DFT results

Compound & System & Theory & Remark & Result \\
\hline
amorphous SiO2 with 1.4 free OH per nm² & etch step (*O)3Si(OH) + HF(g) + HF(g) → (*O)3SiF + HF(g) + H2O(g) (HF replacing OH, with a second HF as the proton's relay), at the Si that starts bonded to O at 1.62, O at 1.64, O at 1.64 and O at 1.66 Å, whose 1.62 Å bond breaks, 1.45 nm² cell & RPBE//r2SCAN+rVV10 & not checked against measurements; one patch of a glass that a learned potential made; one site of one small amorphous model; the surface is metastable, as it has a lower form & co-adsorption energy of both molecules before reaction (negative if bound) -0.40 eV \\
amorphous Si3N4 with 4.3 NH2 and 4.3 NH per nm² & etch step (*N)SiF3 + HF(g) + H2O(g) → *NH + H2O(g) + SiF4(g) (HF breaking the last Si-N back bond, with H2O as the proton's relay; once the site has reacted with 2 HF; the site also has a dative bond to *NH2), at the Si that starts bonded to F at 1.61, F at 1.61, F at 1.63, N at 1.72 and N at 2.15 Å, whose 1.72 Å bond breaks, 1.16 nm² cell & RPBE//r2SCAN+rVV10 & not checked against measurements; one patch of a glass that a learned potential made; one site of one small amorphous model; the surface is metastable, as it has a lower form & co-adsorption energy of both molecules before reaction (negative if bound) -0.54 eV \\
Ge(111) with a single hydrogen atom chemisorbed on each first-layer germanium atom & etch step (*Ge)3GeH + H2O(g) + H2O(g) → (*Ge)2GeH(OH) + *GeH + H2O(g) (H2O breaking the Ge-Ge back bond, with a second H2O as the proton's relay), simulation box with 1.25 nm² in-plane area & HSE06-D3(BJ)//r2SCAN+rVV10 & not checked against measurements & co-adsorption energy of both molecules before reaction (negative if bound) -0.47 eV; reaction energy (from the separated reactants to the separated products) 1.04 eV; reaction energy (from the separated reactants to the adsorbed products, before desorption) 0.77 eV; desorption energy of the gaseous product 0.26 eV \\
Si(111), with one H on each top Si atom & etch step (*Si)GeHCl2 + HF(g) + H2O(g) → *SiH + GeHCl2F(g) + H2O(g) (HF breaking the last Ge-Si back bond, with H2O as the proton's relay), 1.15 nm² cell & rev-vdW-DF2//r2SCAN+rVV10 & not checked against measurements & co-adsorption energy of both molecules before reaction (negative if bound) -0.82 eV; reaction energy (from the separated reactants to the separated products) 0.15 eV; reaction energy (from the separated reactants to the adsorbed products, before desorption) -0.33 eV; desorption energy of both gaseous products 0.47 eV \\